First-principles data

DFT-r2SCAN run on P at the Σ13 (431)[-111] symmetric tilt grain boundary in fcc Cu, one solute atom per 0.98 nm² (remark: this method missed its lab check) finished: energy change on moving the solute from a substitutional site in bulk Cu to the most stable segregation site = -0.87 eV
DFT-r2SCAN run on niobium at the coincidence-lattice interface of copper (111) with the titanium-terminated (111) face of TiN, most stable interstitial site, one solute atom per 0.66 nm², matched at 4:3 surface cells, rotated by 30°, TiN strained by -2.4% and -2.4% (remark: not checked against measurements; an idealized interface, with no sites tried inside the TiN) finished: E_seg relative to a substitutional site in bulk Cu (negative if bound) = 0.84 eV